| crystal | system | functional | remark | result |
|---|---|---|---|---|
| alpha-cristobalite SiO$_{2}$ (101) surface, single silanol coverage 4.9 /nm² | reaction O-H* + Mo(NtBu)2(NMe2)2 → O-Mo(NtBu)2(NMe2)* + HNMe2 (first ligand exchange), surface cell area 1.63 nm² | RPBE//r²SCAN+rVV10 | r2SCAN+rVV10 missed its lab check on barriers; no saddle was found; the barrier from the intact adsorbed state is unknown | energetic span of the reaction path, desorption included (largest rise from any state to a later one) 0.54 eV |
| low-density amorphous InGaZnO$_{4}$ (4.75 g/cm³) | O atom (bonded to 2 In and 1 Zn; to 3 In and 1 Zn without the defect; 3.51 Å from the defect) at an O vacancy (charge 0; the missing O was bonded to 2 In and 1 Zn; nearest metals In at 1.8 Å, Zn at 2.2 Å, In at 2.5 Å, Ga at 3.3 Å and In at 3.6 Å) | HSE06 on r²SCAN geometries | such values missed their lab check; a learned potential made the glass; includes a lasting rearrangement of the glass | C_Q(¹⁷O) 4.00 MHz |
| the reaction SiF3* → SiF2* + F* on Ru(0001) | - | harmonic transition-state theory on RPBE//rev-vdW-DF2 | - | base-10 logarithm of the forward reaction rate constant in s⁻¹ at 200 °C 1.4; base-10 logarithm of the forward reaction rate constant in s⁻¹ at 300 °C 3.4; base-10 logarithm of the forward reaction rate constant in s⁻¹ at 400 °C 4.9; log10 k$_{b}$ (s⁻¹ per site, unit coverages) at 300 °C 9.3 |